Task: estimate the HISS result for a vacancy of Al in θ-Al2O3 (C2/m) (on the Al site with 4 O neighbours at a mean 1.77 Å, net spin 2 μB at charge -1 and 1 μB at charge -2, in a metastable form at charge -1) (remark: this method missed its lab check).
Answer: (-/2-) CTL above the VBM 2.18 eV and (-/2-) CTL below the CBM 5.65 eV

Task: estimate the PBEsol ΔSCF on r2SCAN+rVV10 geometries result for a C atom (bonded to 2 H and 2 C; 2.7 Å above the adsorbate-free surface's top heavy atom) of intact adsorbed Ru(EtCp)2 on TaN(100) (cubic, clean, distorted) (coverage 0.65 per nm²) (remark: its lab check passed, but had no case like this; the thin slab distorts; the surface is metastable, as it has a lower form; a lower magnetic state wasn't used; partly dissociated, with a bond stretched by over 18%; the slab is probably too thin, so it may be 0.4 eV off; a bond of the surface opens).
Answer: binding energy of the C 1s photoemission line (zero at the Fermi level, calibrated using one measured line) 285.48 eV

Q: What does ωB97M-V//r2SCAN+rVV10 give for ZrCl₄ on β-Si₃N₄(0001) terminated by 6.0 Si-H plus 6.0 NH per nm² (coverage 0.67 per nm², intact) (remark: not checked against measurements)?
A: The electronic adsorption energy ΔE_ads, exothermic negative is -0.75 eV.

Q: What does r2SCAN+rVV10 give for the etch step CHF3(g) → CF2 (near the surface, with no covalent bond to it) + F (on 2 Ga) + H (on 1 O) (CHF3 breaking its C-F bond) on bare β-Ga₂O₃(010) slab (1.37 nm² cell) (remark: other bonds change too; the surface is metastable, as it has a lower form)?
A: The computed band gap of the thin slab at the transition state, including surface states is 1.89 eV.

Task: estimate the r2SCAN meta-GGA result for Pd migration along the Ti-terminated Rh(111)/TiN(111) coincidence interface (matched at 16:13 surface cells, rotated by 13.9°, TiN strained by -0.4% and -0.4%) (remark: this method missed its lab check; an idealized interface; metastable, as the host can rebuild around the defect).
Answer: relative stability of the Pd_Rh–V_Rh pair (energy above the most stable Pd state there) 1.35 eV

Task: estimate the HSE06 ΔSCF on r2SCAN geometries result for an O atom (neighbours Ga at 1.85 Å (which has 3 O), Ga at 1.86 Å (6 O), Zn at 1.99 Å (4 O); 3.16 Å from the defect) at an O vacancy holding one H (charge -1; as H on metal; the missing O was bonded to 2 Ga and 1 Zn; nearest metals Ga at 1.5 Å, Ga at 1.5 Å, Zn at 2.0 Å, Zn at 3.8 Å and In at 3.8 Å) in amorphous InGaZnO₄ (a-InGaZnO₄) (remark: not checked against measurements; a learned potential made the glass; metals trap two of the electrons, and in HSE06 such forms are almost never as stable as charge +1; without the cell's charged background, about 0.2 eV higher per unit of positive charge).
Answer: O 1s chemical shift in binding energy, referenced to the average of all O sites in the defect-free film -0.39 eV

Task: estimate the transition-state theory on PBEsol with r2SCAN+rVV10's prefactor result for Au/Ir(111) (single adatom, 1.5% biaxial tensile strain) (remark: not checked against measurements).
Answer: hopping rate per path in the easiest direction at 25 °C 9.4e+08 s⁻¹, hopping rate per path in the easiest direction at 100 °C 4e+09 s⁻¹, hopping rate per path in the easiest direction at 250 °C 2.1e+10 s⁻¹ and hopping rate per path in the easiest direction at 400 °C 5.2e+10 s⁻¹

Task: estimate the r2SCAN ΔSCF result for an O atom (neighbours Ga at 1.85 Å (which has 4 O), In at 2.11 Å (6 O), In at 2.19 Å (4 O); 2.78 Å from the defect) at interstitial H (charge -1; as H on metal; nearest metals In at 1.8 Å, In at 1.9 Å, In at 3.1 Å, In at 3.3 Å and Ga at 3.4 Å) in amorphous indium gallium zinc oxide with an atomic ratio of In:Ga:Zn = 3:1:1 (remark: not checked against measurements; a learned potential made the glass; usually not the lowest form at this charge; without the cell's charged background, about 0.2 eV higher per unit of positive charge).
Answer: O 1s chemical shift in binding energy, referenced to the average of all O sites in the defect-free film -0.24 eV

Task: estimate the TASK result for interstitial B near the interface of amorphous SiO2 on amorphous InGaZnO4 (0.6 Å into the amorphous SiO2 from interface 2, bonded to 3 O at charge +3, bonded to 3 O at charge +1) (remark: one site in one model; includes a wider rearrangement of the stack; the defect moves or rebonds away from this site; not converged with the cell's size; an unsure charge correction; the same calculation in HSE06 missed its lab check).
Answer: U_eff = E(q+1) + E(q−1) − 2E(q) at q = +2 -2.87 eV

Q: What does CCSD(T)//ωB97X-D3(BJ) give for the gas-phase protolysis BBr3 + (CH3)2NNH2 → BBr2NHN(CH3)2 + HBr?
A: The reaction enthalpy ΔH_r (298 K) is -72.1 kJ mol⁻¹.

Q: What does TASK on r2SCAN geometries give for In₂O₃ (space group Ia-3) with 4.17% of the O atoms replaced by S (1.9×10²¹ cm⁻³) (periodic array of neutral dopants, at the undoped r2SCAN lattice, no spin-orbit coupling) (remark: not checked against measurements; other states lie between the host-like edges)?
A: The computed E_g between filled and empty bands (doped supercell, sampled k-points) is 2.348 eV.

Task: estimate the ωB97X-D3(BJ) result for gaseous CoCl2(thf) (name: dichloro(tetrahydrofuran)cobalt).
Answer: Co partial atomic charge (Hirshfeld) 0.38 e, Hirshfeld net atomic charge on each chlorine -0.31 e, Hirshfeld charge on the THF ligand 0.25 e, Hirshfeld spin population on the Co atom 2.71, Hirshfeld spin population on each Cl atom 0.12 and Hirshfeld spin population on the tetrahydrofuran ligand 0.06

Task: estimate the HSE06 on r2SCAN geometries result for a Ga atom (bonded to 4 O; to 5 O without the defect; 2.58 Å from the defect) at an O vacancy holding one H (charge +1; as H on metal; the missing O was bonded to 1 In and 2 Ga; nearest metals Ga at 2.1 Å, In at 2.5 Å, Ga at 2.6 Å, Ga at 3.2 Å and Ga at 3.4 Å) in amorphous indium gallium zinc oxide with an atomic ratio of In:Ga:Zn = 1:4:1 (remark: such values missed their lab check; a learned potential made the glass).
Answer: NQCC C_Q for Ga-71 15.3 MHz

Task: estimate the r2SCAN on r2SCAN+rVV10 geometries result for an O atom (in C5HF6O2; bonded to C, and to Hf of the surface) of reacted hexafluoroacetylacetone (enol) (split into C5HF6O2 (on Hf and O) and H (on O)) on bare monoclinic HfO2(001) (coverage 0.95 per nm²) (remark: the surface is metastable, as it has a lower form; other products may be lower).
Answer: initial-state Bader charge of O (no core hole) -1.23 e, Bader charge on O in the core-hole state, including the charge of the hole -0.72 e and gain in QTAIM electron population of the adsorbate due to the core hole (exaggerates the charge transfer) 0.26

Q: What does DFT (PBEsol) give for Tiᵢ diffusion in cubic Sc₂O₃ (path: the lowest for long-range travel, charge +2) (remark: the supercell may bias an open shell's anisotropy; not checked against measurements)?
A: The strain derivative of the migration barrier for biaxial strain in the (001) plane (tensile positive), minimum over orientations is -233 meV/%, the biaxial strain sensitivity of the activation energy for migration, (001) plane, tension positive, signed maximum over orientations is 102 meV/%, the lowest (signed) strain coefficient of the migration energy among orientations, under uniaxial tension along [110] is -188 meV/% and the upper limit over orientations of the slope of hopping barrier versus tensile strain, uniaxial loading along [110] is 96 meV/%.

Q: What does HISS give for an O vacancy near the interface of amorphous ZrO2 on amorphous SiO2 (4.7 Å into the amorphous ZrO2 from interface 2, at a site bonded to 2 Zr) (remark: one site in one model; a metastable level in HSE06; the glass itself may hold the carrier; the same calculation in HSE06 missed its lab check)?
A: The E_t − E_v (+1/0), a-ZrO₂ is 4.91 eV.

Q: What does r2SCAN+rVV10 give for a substrate-free Hf₀.₅Zr₀.₅O₂ film 6 cation layers thick, cut parallel to the (001) plane of the tetragonal P42/nmc crystal (indexed on a 3.6 × 3.6 × 5.2 Å cell, Hf and Zr in alternate planes, with 4 H2O taken up on each face per 26 Å² cell) (remark: not checked against measurements; the bare film is only metastable; it may have no barrier to the lower form; some molecules are loosely bound and turn easily; sensitive to the arrangement of H; only metastable)?
A: The shift in bulk-based ionization potential from the bare-slab value (averaged over both surfaces) is -0.68 eV.

Task: estimate the optB88-vdW on rev-vdW-DF2 geometries result for an ordered monolayer of the phosphonic acid C11H25O4P (R-PO(OH)2 → RPO3H* + ½ H2, R = 11-hydroxyundecyl) on clean TiN(100) (3.2 molecules per nm², 2 per cell) (remark: not checked against measurements; noisy by about 0.05 eV).
Answer: surface work function prior to functionalisation 3.19 eV

Q: What does LAK on r2SCAN geometries give for crystalline Si₃Ge (P-4m2) with 7.5×10²⁰ cm⁻³ of Zn impurities at 6.25% Ge-site occupancy (ordered alloy, periodic array of neutral dopants, at the undoped r2SCAN lattice, no spin-orbit coupling) (remark: not checked against measurements)?
A: The energy of the conduction-band valley on the Γ→Z line at 0.33 of its length relative to the CB minimum, undoped host is 0.156 eV and the doping-induced change in the energy of the electron valley at 0.33 along the Γ→Z line above the conduction band edge is -0.020 eV.

Q: What does ωB97M-V/C-PCM//B3LYP-D4 give for Si–O bond cleavage in Si(OSiH₃)₂F-OSiH₃ (a cluster model of SiO₂) by H₂SO₄ in aqueous solution (3 further explicit waters, etchant at 1 mol/L, its parts already together, associative path) (remark: this method missed its lab check)?
A: The overall free-energy barrier ΔG‡ (25 °C, largest climb from the reactants or any earlier minimum) is 69.2 kJ mol⁻¹ and the log10 of the reaction rate per bond in 1/s from the Eyring equation at 25 °C with the preassociated etchant complex at 1 M is 0.7.

Task: estimate the B2GP-PLYP-D3(BJ)//ωB97X-D3(BJ) result for the gas-phase ion-pair formation e⁻ + MgCp(vinyl) → MgCp⁺ + C2H3⁻ + e⁻ (remark: not checked against measurements).
Answer: thermochemical threshold at 0 K 9.05 eV

Task: estimate the rev-vdW-DF2 result for subsurface interstitial B under the Si-terminated MnP-type RhSi(011) surface (axes b < a < c, 1.3 B atoms/nm², most stable site 2.15 to 4.3 Å deep).
Answer: wavenumber ν̃ of the lowest of three localised boron vibrations in a static lattice 328 cm-1, intermediate frequency among the three frozen-host vibrational modes of the boron atom 499 cm-1 and frequency ν of the stiffest of the three localized B modes with the host held fixed 530 cm-1

Task: estimate the HSE06 hybrid DFT result for Ga-site Pt (Pt_Ga) in zinc blende GaAs (#216) (charge +1, spin 1, about Cs symmetry, nucleus: As with 4 Ga at 2.45 to 2.46 Å, 6.16 Å from the atom with the most spin, mean of 2 alike) (remark: the ground state is unsure; sensitive to the k-mesh).
Answer: ∫(ρ↑ − ρ↓) dV over the atom's Voronoi cell 0.026 electrons, N_s↑ − N_s↓ in the atom's PAW sphere 0.002 electrons and net p-electron spin within the atom's projector augmented-wave sphere 0.013 electrons

Task: estimate the transition-state theory on rev-vdW-DF2//r2SCAN+rVV10 result for the etch step (*O)Si(OH)3 + H2O(g) → *OH + Si(OH)4(g) (H2O breaking the last Si-O back bond; once the site has reacted with 2 H2O) on α-quartz SiO₂(101̄0) with 7.6 × 10¹⁴ vicinal silanols cm⁻² (1.31 nm² cell) (remark: r2SCAN+rVV10 missed its lab check on barriers; the products lie above the transition state).
Answer: log10 of the reaction rate per free site in s⁻¹ from the gas phase at 1 Torr and 250 °C -3.8, log10 of the reaction rate per free site in s⁻¹ from the gas phase at 1 Torr and 600 °C -1.3, common logarithm of the rate coefficient in s⁻¹ for crossing the barrier from the adsorbed state at 25 °C -8.7, common logarithm of the rate coefficient in s⁻¹ for crossing the barrier from the adsorbed state at 250 °C 0.8 and common logarithm of the rate coefficient in s⁻¹ for crossing the barrier from the adsorbed state at 600 °C 5.8

Q: What does harmonic transition-state theory on optB88-vdW//rev-vdW-DF2 give for the reaction SiH2I2* → SiHI2* + H* on Si-terminated CoSi2(111) precovered with 2.7 Me-amd per nm² (1.49 nm² cell, Me-amd: N,N'-dimethylacetamidinate) (remark: the same calculation in rev-vdW-DF2 missed its lab check on clean surfaces' barriers; the layer rearranges into a lower form than its reference; the layer rearranges into a higher form than its reference, and a lower one may exist; the layer has a lower arrangement that the search missed; the barrier may be too low, as DFT didn't follow the whole path)?
A: The base-10 logarithm of the per-site reverse rate constant in s⁻¹ at 300 °C and unit coverages is 2.1.

Task: estimate the DD-PBE0 on HSE06 geometries result for the complex formed by In-site Ga and In-site Mo (Ga_In–Mo_In) in cubic In₂O₃ (charge +1, spin 1, on the In site with 6 O at a mean 2.18 Å and the In site with 6 O at a mean 2.19 Å, about C1 symmetry, nucleus: In with 6 O at 2.12 to 2.25 Å, 3.32 Å from the atom with the most spin).
Answer: ¹¹⁵In nuclear quadrupole coupling constant 132 MHz and ∫(ρ↑ − ρ↓) dV over the atom's Voronoi cell 0.009 electrons

Task: estimate the TASK result for Zn replacing Al near the interface of an amorphous Al₂O₃ layer on amorphous In₃GaZn₂O₈ (1.3 Å into the amorphous Al2O3 from interface 1, at a site bonded to 4 O) (remark: one site in one model; includes a wider rearrangement of the stack; involves a charge at which the stack's own anions bond to each other; the same calculation in HSE06 missed its lab check).
Answer: U_eff = E(q+1) + E(q−1) − 2E(q) at q = 0 0.44 eV

Task: estimate the HSE06 ΔSCF on r2SCAN+rVV10 geometries result for an N atom (in C6H18N3Ti; bonded to 2 C and Ti; one of 3 alike) of reacted Ti(NMe2)4 (split into C6H18FN3Ti (with F from the slab, with no bond to the surface) and C2H6N (on Si)) on Si(100)-(2×1), with one F on each dimer atom (coverage 0.85 per nm²) (remark: not checked against measurements; other products may be lower).
Answer: N 1s core-electron binding energy shift ΔCEBE relative to N with 2 C and Ti as bonded neighbours in Ti(NMe2)4 vapour 0.86 eV

Q: What does RPBE on rescaled r2SCAN geometries give for the Cl-F pair (both atoms off-center substitutionals on Ru sites) in Ru (#194) (96-site supercell) (remark: the same calculation in r2SCAN missed its lab check on indium's pairs in Cu and Ag; may include binding to the vacancies beside the guests; the two sharing one site, which wasn't tried, may be lower)?
A: The binding energy of the lowest-energy configuration found (positive = attractive) is 1.344 eV.

Q: What does RPBE on r2SCAN geometries give for Crᵢ diffusion in Ti (#194) (remark: not checked against measurements; a lower path may be missing; activation energies built on it missed their lab check)?
A: The energy barrier for migration parallel to [001] is 0.10 eV.

Task: estimate the r2SCAN+rVV10 result for the etch step *SnF2 + HCl(g) → *SnF2-Cl + H (on 1 O) (HCl splitting its H-Cl bond) on fluorinated (110) surface of rutile SnO₂, with terminal and bridging F at 4.7 and 4.7 nm⁻² respectively (at a site with one Sn that starts bonded to O at 2.02, O at 2.02, O at 2.03, O at 2.03, F at 2.08 and F at 2.08 Å, 1.29 nm² cell) (remark: sensitive to the slab's thickness).
Answer: out-of-plane dipole change per cell with the reaction products still adsorbed (relative to the surface before reaction, positive outwards) -0.03 e Å

Q: What does r2SCAN-D4/SMD//B3LYP-D4 with 12 explicit outer waters give for Ru(CH₂N₅)(H₂O)₅+ + CH₂N₅- = Ru(CH₂N₅)₂(H₂O)₄ + H₂O (aqueous) (ligand, in any protonation state: 5-aminotetrazolate) (remark: the same calculation in ωB97M-V/SMD missed its lab check; the method's mean absolute error on like measurements is 2.9 log units)?
A: The log K for binding at 25 °C is 9.9.